First-principles data

When KYGeS4 (P21) is calculated with r2SCAN+rVV10, the single-axis rms displacement u_rms (K, 0 K) is 0.070 Å, the single-axis rms displacement u_rms (Y, 0 K) is 0.042 Å, the single-axis rms displacement u_rms (Ge, 0 K) is 0.042 Å and the single-axis rms displacement u_rms (S, 0 K) is 0.056 Å.
We ran r²SCAN on CuSi2P3 (Cc) and found that its maximum thickness-shear-mode (TSM) coupling coefficient k² is 0.4 %, its maximum effective transverse piezoelectric coefficient e31,f is 0.24 C/m² and its maximum piezoelectric energy-harvesting figure of merit (FOM) is 0.5 GPa.